DFT results

We ran PBEsol+D3(BJ) on KSbO2 in C2/c (remark: doubtful: it includes the strain energy of another functional's geometry) and found that its formation energy from the elements is -1.65 eV/atom. When H2SO4 in C2/c (at 3 GPa) is calculated with DFT (LDA) (remark: without LO-TO splitting), the highest optical phonon frequency at Γ is 2348 cm⁻¹. We ran PBEsol+DMFT on Na2MnSnS4 in I-4 and found that its maximum dynamically screened moment of a d shell in the paramagnetic state is 4.771 μ_B and its highest instantaneous on-site magnetic moment of the d electrons is 4.795 μ_B. We ran DFT (LDA) on L12 Ni3Ge and found that its density of states within about 0.4 eV of the Fermi energy is 0.680 states/eV per atom. We ran DD-RSH-CAM on MgZn2CdSTe3 in Pm and found that its theoretical band gap is 2.10 eV. We ran DFT (LDA) on Rb2PdH6 in Fm-3m and found that its formation energy from the elements is -0.38 eV/atom. We ran DFT (r2SCAN) on Pt2Zn2Si in P-3m1 and found that its phonon-limited basal-plane resistivity at 300 K is 11.32 uOhm cm, its phonon-limited electrical resistivity ρ_c at 300 K is 20.80 uOhm cm, its electron-phonon mass enhancement parameter λ is 0.458 and its electron mean free path at 300 K is 8.808 nm. When MgHg3SeTe3 in R3m (on the lattice of MgCd3SeTe3) is calculated with hybrid DFT (HSE06), the theoretical lowest direct bandgap is 0.434 eV. We ran vdW-DF on BiSeCl in R3m and found that its cell volume per atom is 34.1 Å^3/atom. We ran MACE-MPA-0 (machine-learned potential) on Ca2ScO3Cl in P4/nmm and found that its cell volume per atom is 15.8 Å^3/atom. We ran DFT (r2SCAN) on BiCu2Sn4 in R-3m (remark: doubtful) and found that its density of states within about 0.2 eV of the Fermi energy is 0.428 states/eV per atom. When Zr3AlCN in P-3m1 is calculated with WC, the density of states within about 0.4 eV of the Fermi energy is 0.396 states/eV per atom. When Mg6InSn in P4/mmm is calculated with DFT-PBEsol, the density of states within about 0.2 eV of the Fermi energy is 0.431 states/eV per atom, the shear modulus (VRH average) is 20.92 GPa, the Hill-averaged Young's modulus is 54.17 GPa, the single-crystal elastic constant C11 is 71.94 GPa, the single-crystal elastic constant C12 is 31.23 GPa and the single-crystal elastic constant C13 is 27.70 GPa. We ran MS-B86bl on Zr2TaVN4 in P3m1 (remark: doubtful: the average over energy may be far from the value at the Fermi level itself, and can even change the other way) and found that its density of states within about 0.2 eV of the Fermi energy is 0.404 states/eV per atom. We ran hybrid DFT (HSE06) on Zn3PdAg in C2/c (remark: without LO-TO splitting) and found that its highest optical phonon frequency at Γ is 199 cm⁻¹. We ran rev-vdW-DF2 on Pd6Au2Mg3Cd in I4mm (remark: doubtful: it includes the strain energy of another functional's geometry) and found that its formation energy from the elements is -0.49 eV/atom. We ran hybrid DFT (HSE06) on La3Al in I4/mmm and found that its theoretical band gap is 0.00 eV. Measurements on La3Al (P63/mmc) find a band gap of 0 eV (a metal, no gap). We ran r2SCAN+D3(BJ)-ATM on NaIrS2 in P-3m1 and found that its static ε_r is 10.4. We ran hybrid DFT (HSE06) on ZrTiPd in Cmcm and found that its density of states within about 0.4 eV of the Fermi energy is 0.536 states/eV per atom, its shear modulus (VRH average) is 50.21 GPa, its Hill-averaged Young's modulus is 134.3 GPa, its max. Γ phonon freq. (computed cell) is 275.5 cm⁻¹, its formation energy referenced to the I4/mmm phases of Zr2Pd and Ti2Pd is 41.78 meV per atom and its ν_H is 0.338. We ran PET-OMAD-S (machine-learned potential) on Hf2N2O in I4/mmm and found that its cell volume per atom is 17.0 Å^3/atom. We ran DFT (r2SCAN) on TiNbMoCu in F-43m (+0.5% biaxial strain in the (001) plane) and found that its density of states within about 0.2 eV of the Fermi energy is 0.946 states/eV per atom, its mean Fermi speed is 3.465 10⁵ m/s, its total energy per atom referenced to zero strain is 0.359 meV per atom and its direction-averaged in-plane stress σ_ip (positive for tension) is 0.859 GPa. We ran SOGGA on AlNbO4 in I41md and found that its hole effective mass m_h* harmonically averaged over directions is 1.753 m₀ and its relative total energy (C2/m phase taken as zero) is 58.20 meV per atom. When ordered In0.25Al0.75P in Cm is calculated with DFT (r2SCAN), the ⟨d⟩ from the P site to its 4 NNs is 2.418 angstrom. We ran DFT (r2SCAN) on CsBeBrCl2 in Cc and found that its static ε_r is 5.2.